DFT results

Compound; Symmetry; Case; Functional; Computed energy gap [eV]; experimental value
trigonal lithium metaniobate; -; [0001], [1-100] shear strain component = +2.4%; DFT (PBEsol); 3.43; unstrained LiNbO3 (R3c): optical gap = 3.85 eV (single crystal, congruent composition, absorption edge at 322 nm)
Zn4S2SeTe; P3m1; -; DFT (PBEsol); 0.28; -